DFT results

YRhPtSi2 (I-4m2), neutral Rh interstitial, 25-atom cell by r2SCAN+SOC -> D(E) averaged from about 0.4 eV below to about 0.4 eV above EF 0.444 states/eV per atom